GaAs (F-43m) with Hf on 1.56% of the Ga sites (3.4×10²⁰ cm⁻³), periodic array of neutral dopants, at the undoped r2SCAN lattice, no spin-orbit coupling
functional: TASK on r2SCAN geometries
remark: not checked against measurements
calculated average energy of the spin-majority Hf d gap state, referenced to the valence-band maximum: 1.59 eV
calculated majority-spin in-gap Hf d level, bottom relative to E$_{VBM}$: 1.47 eV
calculated top of the spin-majority Hf d states within the gap relative to the valence band maximum: 1.69 eV
electron filling of the spin-majority Hf d-derived gap level: 48 %
localisation on the Hf atom of the majority-spin in-gap Hf d band: 64 %

rhombohedral Sb2Te3 (R-3m), Re on Sb's site, with the pure elements as reservoirs
functional: HSE06
remark: an unsure finite-size correction; a lower state may be missing; a hybrid suits this metal reservoir poorly; not checked against measurements
defect formation energy with E$_F$ halfway between the VBM and CBM: 1.40 eV
defect charge state q (E$_F$ at midgap): 1 e
defect formation energy of the +1 charge state for E$_F$ at the valence band edge: 1.17 eV

added Ni atom in a-MgSiO$_3$, total charge +2, E$_F$ halfway between the band edges, sample mean over cells with the metal at each cell's lowest-energy site
functional: r2SCAN
remark: not checked against measurements; a learned potential made the glass; the glass settled further in some cells
solution energy with respect to elemental bulk Ni: 1.84 eV
solution energy relative to a free Ni atom: -2.75 eV

alpha-quartz germania, C$_\text{O}$-v$_\text{O}$, at the energy minimum of the migration path
functional: HSE06
remark: a rival form or path lies close; not checked against measurements
lowest principal value of the force dipole tensor at defect charge q = -2, Fermi level at the top of the valence band (positive when it dilates the crystal): -8.6 eV
intermediate principal component of the defect elastic dipole in charge state -2, Fermi energy at the valence-band maximum, positive for a defect that expands the host: -6.6 eV
P$_{max}$(q = -2, E$_F$ = E$_{VBM}$), largest eigenvalue of the elastic dipole tensor (positive = expansion): 3.4 eV

Mo5Si3 (I4/mcm), W5Si3-type structure, in shear on (010) along [001], other stresses relaxed
functional: r2SCAN
initial shear modulus: 115 GPa

pristine AlN(10-10), etch step *Al + *NH2 + HCl(g) → *Al-Cl + NH3(g) (HCl turning NH2 into NH3; once the site has reacted with 2 HCl), simulation box with 0.93 nm² in-plane area
functional: r2SCAN+rVV10
remark: not checked against measurements
E(separated products) − E(separated reactants): 0.37 eV

2H-molybdenum disulphide (P6$_3$/mmc, no. 194), point defect C$_\text{S}$
functional: DD-RSH-CAM
PL FWHM (300 K, hole capture, initial charge -1): 0.19 eV

SrTiO$_3$ glass, reaction Sr-O + HF → Sr-F + H-O of one molecule with one Sr-O bond, at a 2.54 Å bond chosen for low product energy, attacked Sr: 7 O, leaving O: 1 Ti + 3 Sr at 100°, 104° and 146° to the bond
functional: r2SCAN+rVV10
remark: this method missed its lab check on reaction energies; a learned potential made the glass; other bonds change too; the search is unsure in glasses with a metal; the molecule falls apart with no barrier; the attacked bond doesn't fully break
Δ$_r$E relative to the infinitely separated molecule and glass, negative if exoergic: -2.17 eV

dissociation of SiH$_2$F$_2$* into SiHF$_2$* and H* on the Si-terminated HfSi(210) surface (lattice parameters b < c < a)
functional: r2SCAN+rVV10//rev-vdW-DF2
remark: the same calculation in rev-vdW-DF2 missed its lab check; the top lies below the separated reactants or products
energy barrier for the surface reaction from the adsorbed initial state: 0.34 eV
E$_{TS}$ relative to the gas-phase reactant: -1.17 eV

amorphous 2:1:2 indium-gallium-zinc oxide, Zn atom (with a share of the trapped electrons; neighbours O at 2.10, 2.13, 2.15 and 2.27 Å; nearest metal Ga at 2.61 Å; 1.92 Å from the defect) at an O vacancy (charge 0; the missing O was bonded to 2 Ga and 1 Zn; nearest metals Ga at 1.3 Å, Zn at 1.9 Å, Ga at 2.7 Å, Zn at 2.8 Å and In at 3.4 Å)
functional: r2SCAN ΔSCF
remark: not checked against measurements; a learned potential made the glass; includes a lasting rearrangement of the glass
zinc 2p core-level binding energy minus its mean value in the film without defects: -0.10 eV

gas-phase reaction SiF(CH$_3$)$_3$ + HF → SiF$_2$(CH$_3$)$_2$ + CH$_4$
functional: transition-state theory with Eckart tunneling on PW6B95-D3(BJ)//ωB97X-D3(BJ)
remark: the same calculation in ωB97M-V missed its lab check on rates
log10 of the high-pressure-limit rate constant (cm³ molecule⁻¹ s⁻¹) at 100 °C: -30.2
log10 of the high-pressure-limit rate constant (cm³ molecule⁻¹ s⁻¹) at 200 °C: -26.7
log10 of the high-pressure-limit rate constant (cm³ molecule⁻¹ s⁻¹) at 300 °C: -24.3
log10 of the high-pressure-limit rate constant (cm³ molecule⁻¹ s⁻¹) at 400 °C: -22.6

Si–Si bond cleavage by aqueous OH⁻ at the (111)-like SiH-Si corner site of the H-terminated Si10 cage cluster, 3 additional explicit H₂O, etchant at 1 mol L⁻¹, associative reaction path
functional: r2SCAN-D4/SMD//B3LYP-D4
remark: this method missed its lab check
complexation free energy at 25 °C (reactant complex minus separated reactants): 28.6 kJ mol⁻¹
relative Gibbs energy of TS1 (Si-O formation, 25 °C, separated reactants taken as zero): 55.9 kJ mol⁻¹
relative Gibbs energy of intermediate 1 (adduct, 25 °C, separated reactants = 0): 35.1 kJ mol⁻¹
ΔG(separated reactants → Int2) at 25 °C, with the bond cleaved and a new substituent on the central atom: 31.7 kJ mol⁻¹
Gibbs free energy of TS3 (H transfer) relative to the separated reactants at 25 °C: 44.6 kJ mol⁻¹
Gibbs free energy of the product complex relative to the separated reactants at 25 °C: -42.5 kJ mol⁻¹

solid Gd(C5HMe4)3 (C5HMe4 has SMILES Cc1c(C)c(C)[cH-]c1C), molecular crystal, SG R-3, 2 f.u./primitive cell, hypothetical packing modeled on the Y analog
functional: r2SCAN-D4//rev-vdW-DF2
remark: the same calculation in rev-vdW-DF2 missed its lab check on differences between like compounds
electronic sublimation energy (no vibrational corrections): 133.9 kJ mol⁻¹
sublimation enthalpy ΔH$_{sub}$ at 298 K: 129.7 kJ mol⁻¹
D4 vdW part of the vibrationless sublimation energy: 91.4 kJ mol⁻¹

the reaction NiCp(NO)* + H* → Ni(NO)* + CpH* on Al/Ni-terminated NiAl(110) precovered with 10.7 H per nm², 0.94 nm² cell
functional: harmonic transition-state theory on RPBE//rev-vdW-DF2
remark: the layer rearranges into a higher form than its reference, and a lower one may exist; the path's real top is probably higher; the barrier may be too low, as DFT didn't follow the whole path; a lower path may have been missed; only an estimate, as no saddle converged; may be too fast, as any rise to the separated fragments isn't counted
log10 of the forward rate constant in s⁻¹ at 200 °C, per site at unit coverages: -1.5
log10 of the forward rate constant in s⁻¹ at 300 °C, per site at unit coverages: 1.5
log10 of the forward rate constant in s⁻¹ at 400 °C, per site at unit coverages: 3.5

4H-SiC(000-1):H (1 ML H on the top C layer) after substitution of 1.0 H nm⁻² by Br, periodic surface cell, 0.98 nm² in area
functional: r2SCAN+rVV10
remark: on the hexagonally stacked one of this polytype's two terraces; this method missed its lab check on level shifts
vacuum level shift relative to the unmodified surface, referenced to the electrostatic potential deep in the slab: 0.47 eV

hydroxylated m-ZrO$_2$(-111) slab with 4.5 bridge-bonded OH per nm² of surface, Cl atom (bonded to Si; accepting an H bond from O) of intact adsorbed Si(nPr)Cl3, coverage 0.75 × 10¹⁴ cm⁻²
functional: PBEsol ΔSCF on r2SCAN+rVV10 geometries
remark: not checked against measurements; partly dissociated, with a bond stretched by over 18%; at best metastable, as a reacted form is lower; a bond of the surface opens
Cl 2p3/2 CLS vs. Cl bonded to Si in gas-phase Si(nPr)Cl$_3$: -3.04 eV

wurtzite gallium(III) nitride, Sc$_\text{Ga}$-Si$_\text{Ga}$, charge +1, C1 symmetry, local vibrational mode: the 3rd highest of 7, mainly a stretch of N-Si
functional: HSE06 at r2SCAN's lattice
remark: may lie within the host's longitudinal optical band
wave number within the harmonic approximation: 779 cm-1

4H-SiC (P63mc) with V on 6.25% of the Si sites (3.0×10²¹ cm⁻³), periodic array of neutral dopants, site beside 4 C (quasi-cubic), at the undoped r2SCAN lattice, no spin-orbit coupling
functional: HSE06 on r2SCAN geometries
remark: not checked against measurements
band centre of the minority-spin V d states in the conduction band above the VBM: 4.35 eV
lowest energy of the minority-spin V d-like level lying in the conduction band, measured from the valence-band maximum: 3.21 eV
upper band edge of the V d level (minority spin) in the CB above the VB edge: 6.04 eV
degree of filling of the minority-spin vanadium d impurity level lying in the conduction band: 0.0 %
minority-spin V d conduction-band level weight on V: 58 %

beta-silicon nitride, C$_\text{Si}$-C$_\text{Si}$, total magnetic moment 1 μB for q = +1 and 0 μB for q = 0, metastable configuration at q = 0
functional: DD-r2SCAN
remark: the pair isn't bound at some charges; such values missed their lab check
PL band width W(0 K) for electron capture by the +1 state: 0.73 eV
PL FWHM (0 K, hole capture, initial charge 0): 0.73 eV

the gas-phase ion-pair formation e⁻ + TaCl5(OH2) → TaCl5⁻ + H2O⁺ + e⁻
functional: CCSD(T)//ωB97X-D3(BJ)
remark: not checked against measurements
thermodynamic threshold energy at 0 K: 10.68 eV

aqueous-phase ligand substitution [Ge(H$_2$O)$_4$]²⁺ + C$_2$O$_4$²⁻ → [Ge(C$_2$O$_4$)(H$_2$O)] + 3 H$_2$O, ligand, in any protonation state: oxalate
functional: LC-ωPBE-D3(BJ)/SMD//B3LYP-D4 with no outer waters
remark: the same calculation in ωB97M-V/SMD missed its lab check; the method's mean absolute error on like measurements is 10.4 log units
log10 of the stability constant at 25 °C: 29.5

amorphous In-Ga-Zn oxide (In:Ga:Zn = 2:3:1), O atom (bonded to 4 Ga at 1.87 to 2.14 Å), defect-free, quenched sample 3
functional: LAK on r2SCAN geometries
remark: such values missed their lab check; a learned potential made the glass
C_Q(¹⁷O): 2.61 MHz

α-quartz SiO2 (P3221), Mg on Si's site next to interstitial Na, charge 0, spin 1/2, about C1 symmetry, nucleus: Si with 4 O at 1.60 to 1.62 Å, 3.47 Å from the atom with the most spin
functional: PBEsol on HSE06 geometries
local spin population from Voronoi analysis: 0.004 electrons

Al2Lu (Fd-3m), interstitial O next to a vacancy of Lu
functional: PBEsol
remark: not checked against measurements
relative formation energy of O (most stable site = 0) under extreme Al-rich conditions, at which a native defect forms at no energy cost: 0.73 eV
relative formation energy of O (most stable site = 0) under extreme Lu-rich conditions, at which a native defect forms at no energy cost: 2.77 eV
E$_f$ − E$_f$,min for O sites at mid-range chemical potentials: 1.75 eV

a single Ni adatom at a B step (with a triangular microfacet) of Os(0001)
functional: transition-state theory on r2SCAN+rVV10
remark: this method missed its lab check on barriers
jump rate per path parallel to the step at its foot, 25 °C: 580 s⁻¹
jump rate per path parallel to the step at its foot, 100 °C: 38000 s⁻¹
jump rate per path parallel to the step at its foot, 250 °C: 4.5e+06 s⁻¹
jump rate per path parallel to the step at its foot, 400 °C: 6.4e+07 s⁻¹

an As vacancy with added H near the interface of Al2O3 on Ga-terminated GaAs(001), 1.7 Å into the GaAs from interface 1, the upper cation-terminated (001) face of GaAs against Al2O3
functional: HSE06
remark: one site in one model; its depth differs with its charge
total spin magnetization in charge state -2: 0.00 μB
H–Ga bond length, the shortest bond of the H atom, in charge state -2: 1.714 Å
IAO charge of the H atom, charge state -2: -0.14 e

gas-phase HBr activation by Pt(CH$_3$)$_2$ through oxidative addition to yield PtH(CH$_3$)$_2$Br
functional: ωB97X-D3(BJ)
remark: the path may end in a higher isomer of the product
Br···H distance for the cleaved bond in the product: 3.75 Å
residual Br···H Mayer bond order in the product after cleavage of that bond: 0.06
new Pt–Br bond length in the product: 2.43 Å
MBO of the newly formed Pt–Br bond in the product: 0.79
new Pt–H bond length in the product: 1.52 Å
MBO of the newly formed Pt–H bond in the product: 0.83

single adatom of Co on Al(111) with one quarter of its top-layer sites taken by Mo
functional: RPBE
remark: the same calculation in r2SCAN+rVV10 missed its lab check on metal adatoms; the adatom is metastable, as it's lower once it enters or rearranges the surface; the adatom is partly embedded, or the surface buckles under it; functionals disagree on its spin; the added element's arrangement is assumed
adatom binding energy relative to the free atom (negative = bound): -3.581 eV

YAG (Y3Al5O12) (Ia-3d), B on Al's site, on the 24d site with 4 O neighbours at a mean 1.77 Å
functional: HSE06
remark: the carriers may be the host's own; a charge may not be stable; the host's gap may be too narrow
(+/2+) charge transition level above the VBM: 0.72 eV

CH$_3$CH$_2$OH* dissociating to CH$_2$CH$_2$OH* + H* on Ir(111) at 2.5 Me-amd/nm², 1.61 nm² cell, Me-amd: N,N'-dimethylacetamidinate
functional: r2SCAN+rVV10//rev-vdW-DF2
remark: the same calculation in rev-vdW-DF2 missed its lab check on clean surfaces' barriers; any barrier to entering the layer is left out
E$_{TS}$ relative to the gas-phase reactant: 0.06 eV

tetragonal (P42/nmc) Hf0.5Zr0.5O2 with N on 3.12% of the anion sites and compensating vacancies on 1.56% of the O sites, clamped to the polar phase's (111) plane at -2% biaxial strain, in its own lowest orientation, one quasi-random Hf16Zr16O61N2 cell
functional: LDA
remark: the same calculation in r2SCAN+rVV10 missed its lab check; the tetragonal cell is distorted, and is tetragonal only on average; linear only in small fields; functionals disagree widely
average clamped static dielectric constant: 38.8
clamped static out-of-plane κ for a fourfold axis about 55° to the film normal: 50.3
lowest eigenvalue of the clamped static dielectric tensor: 20.8
intermediate principal clamped static permittivity ε^S: 33.3
largest principal static relative permittivity ε^S: 62.4

an O vacancy with added H near the interface of SiO2 on Si(001) (model 3), 0.3 Å into the Si from interface 1
functional: HSE06
remark: one site in one model; a metastable level; this method missed its lab check
+1/0 trap level above the silicon valence band edge: 0.82 eV
0/-1 trap level above the silicon valence band edge: 0.72 eV